{"formula": "clean Cu(111)", "case": "C atom (bonded to 2 H, O and C) of intact adsorbed BuOH, adsorbed at a surface density of 1.14 × 10¹⁴ per cm²", "xc": "r²SCAN ΔSCF on r²SCAN+rVV10 geometries", "remark": "not checked against measurements", "core-level C 1s binding-energy shift (relative to C bonded to 2 H, O and C in gaseous BuOH, after adding the adsorbate-free surface's work function) [eV]": -0.73, "initial-state part of the C 1s shift (relative to C bonded to 2 H, O and C in gaseous BuOH, after adding the adsorbate-free surface's work function) [eV]": 1.41, "final-state (screening) part of the C 1s shift (relative to C bonded to 2 H, O and C in gaseous BuOH, after adding the adsorbate-free surface's work function) [eV]": -2.14}
{"formula": "(101) surface of α-cristobalite SiO₂ with a single-silanol density of 4.9 nm⁻²", "case": "C atom (in C9H17HfN2O3; bonded to H, 2 C and Hf; one of 5 alike) of the adsorbed product of the step O-Hf(C5H5)(NMe2)2* + O3 → O-Hf(C5H5)(NMe2)(NMeCH2-OOOH)* (earlier: HfCp(NMe2)3 binds at O-H and loses NMe2 as HNMe2), adsorbed at a surface density of 0.61 × 10¹⁴ per cm²", "xc": "PBEsol ΔSCF on r²SCAN+rVV10 geometries", "remark": "not checked against measurements; the product may have lower forms", "C 1s core-level shift with respect to C bound to H, 2 C and Hf in gas-phase CpHf(NMe2)3 [eV]": 0.33}